Formula	Case	Functional	Remark	Result
hydroxylated (001) surface of monoclinic HfO<sub>2</sub> with 7.6 bridging OH groups per nm²	band of the antisymmetric Hf-O stretch of OH bonded to two Hf (mixed with the symmetric Hf-O stretch of OH bonded to two Hf; 2 modes per cell) at the reacting site before the step O-H* + HfCl4 → O-HfCl3* + HCl, cell area 1.1 nm²	r²SCAN+rVV10	not checked against measurements; less sure, as it couples to atoms that were held	absolute IR intensity A per cell (E-field perpendicular to the surface) 8.1 km/mol
SiO<sub>2</sub>(101) (α-cristobalite, 4.9 single silanols/nm²)	band of the Si-O stretch of OH bonded to Si (mixed with the bend of OH bonded to Si; motion of the slab's own bonds; the lower in wavenumber of 2 such; one mode per cell) at the reacting site after the step Zr-O-H* + HfCl4 → Zr-O-HfCl3* + HCl (earlier: ZrCl4 binds at O-H and loses Cl as HCl, then H2O replaces the grafted group's Cl with OH, releasing HCl (three times)), cell area 1.6 nm²	DFT (PBEsol)	not checked against measurements; the product may have lower forms; rough, from few k-points	infrared band strength per cell, summed over the two in-plane axes 39 km/mol